Simulation summary

Calculations on TiSbSe4 (C2/m) with LDA yield a bulk modulus B_0 of 44 GPa.
With r²SCAN+rVV10, we obtain for the (001) surface of Mg8AuAl2 (Immm) (7.1 Å film) (remark: doubtful) an average DOS within approximately ±0.2 eV of the Fermi level of 0.557 states/eV per atom.
With OFR2, we obtain for a Se substitutional on P (SeP) in ordered Ga0.75Al0.25P (I-42m) (1 in 16) (remark: doubtful: it includes the strain energy of another functional's geometry) an energy of substitution of 0.81 eV.
Calculations on NiPtAl (Pnma) with r2SCAN yield a ρ_calc of 11.96 g/cm^3, an avg. NN distance r_NN of 2.496 Å, an a of 5.161 Å, a b of 3.933 Å, a lattice constant c of 7.680 Å and a mean bond length at the Ni site for 12-fold coordination of 2.658 Å.
Calculations on a thin (001)-oriented layer of CrAl12 (about 8 Å thick) with HSEsol yield a spin polarization near E_F of 30.13 % and a maximum local spin moment of 2.894 μ_B.
Calculations on A15 Cr3Pt with LDA yield an average DOS within approximately ±0.4 eV of the Fermi level of 1.393 states/eV per atom.
With PBEsol, we obtain for the (101) surface of U3Si (I4/mcm) (4.8 Å film) a surface energy of 1.90 J/m^2.
Calculations on Bi substituting for Si in MgLaRhSi2 (I-4m2) (1 in 10) with EV93 yield an average DOS within approximately ±0.4 eV of the Fermi level of 0.447 states/eV per atom.
With PBEsol, we obtain for a neutral missing Ge atom (VGe) in a sheet of GeSb2Te4 (28-atom cell) (remark: doubtful) a workfunction of 5.27 eV.
With PBEsol, we obtain for a neutral Se-on-S antisite (SeS) in ordered Hf2Se0.5S0.5 (P-6m2) (24-atom cell, from the pure elements) a formation energy E_f of 0.85 eV.
With rVV10, we obtain for a neutral Se-on-Te antisite (SeTe) (site 6 of 8) in Bi4Sb2SeTe8 (P3m1) (45-atom cell) a calculated E_LUMO − E_HOMO of 0.180 eV.
With PET-MAD-S 1.6 (machine-learned potential), we obtain for Sn5HgSe6 (C2/m) a mean atomic volume of 26.6 Å³ per atom.
Calculations on a neutral missing Se atom (VSe) in CaAl2S2Se2 (Cccm) (56-atom cell) with CAM-B3LYP yield a calculated largest energy gap near the Fermi level of 5.763 eV and a calculated E_LUMO − E_HOMO of 5.763 eV.
With r2SCAN, we obtain for the (100) face of LaTiO3 (C2/m) (13.1 Å film) an average DOS within approximately ±0.2 eV of the Fermi level of 0.219 states/eV per atom.
With PBEsol, we obtain for a neutral missing Te atom (VTe) (site 2 of 3) in HgZn5Te6 (P-4m2) (24-atom cell, from the pure elements) a formation energy E_f of 2.74 eV.
With PBEsol, we obtain for a Mg substitutional on Ag (MgAg) (site 3 of 4) in Pt3Ag2 (P1) (1 in 12) an average DOS within approximately ±0.4 eV of the Fermi level of 0.808 states/eV per atom.
With r2SCAN, we obtain for PtNiCu2Al6 (Cm) an a of 12.23 Å, a b of 4.138 Å, a lattice constant c of 7.178 Å, a ρ_calc of 6.124 g/cm^3, an avg. NN distance r_NN of 2.437 Å and a β (conventional cell) of 125.9 deg.
Calculations on the (100) face of Ti3Sn2N5 (C2/m) (20.0 Å film) with r2SCAN (remark: doubtful: it includes the strain energy of another functional's geometry) yield a surface energy of -1.65 J/m^2.
With r²SCAN+D3(BJ), we obtain for a freestanding sheet of ZrSSe (Pmn2_1) (2 layers) a cleavage energy of 0.34 J/m^2.
With r2SCAN, we obtain for CaPd4In2Sn (R-3m) an average DOS within approximately ±0.4 eV of the Fermi level of 0.330 states/eV per atom.
Calculations on TiMoAl2 (Imm2) with PET-OMat-S (machine-learned potential) (remark: without LO-TO splitting) yield a maximum zone-center phonon frequency (no LO-TO splitting) of 356 cm^-1.
With rev-vdW-DF2, we obtain for a freestanding sheet of WMo2S4Te2 (Cm) (1 layer) an electron affinity of 3.81 eV.
With v2-sregTM, we obtain for a Lu substitutional on Sr (LuSr) in SrCeI4 (C2/c) (1 in 4) an average DOS within approximately ±0.4 eV of the Fermi level of 0.673 states/eV per atom, a spin polarization near E_F of 62.24 %, a cell spin magnetic moment of 5.843 μ_B and a maximum local spin moment of 1.299 μ_B.
With HSE06, we obtain for KAgCO3 (Ibca) an enthalpy of formation of -1.35 eV atom⁻¹.